Calculated properties

Formula	Space group	Method	Energy of formation [eV per atom]
O₆Sn₂Zr	#65	DFT-r2SCAN	-2.47
Fe₂O₉Sr₃Te	#164	r2SCAN+U	-2.35